Calculated properties

Lanthanum at the titanium position in cubic Laves phase TiCo2 (1 in 8) was studied in HSEsol, where its density of electronic states g(E) within roughly 0.4 eV on either side of the Fermi level equals 0.849 states/eV per atom.